Simulation summary

Ba$_4$MgS$_5$ in R$\bar{3}$m, no. 166 / r2SCAN meta-GGA / lowest Γ-point phonon frequency excluding acoustic modes (imaginary reported as negative) 44.48 cm-1 / average high-frequency dielectric constant 4.680 / mean long-wavelength refractive index 2.163 / optical anisotropy Δn (n$_e$ − n$_o$) 0.006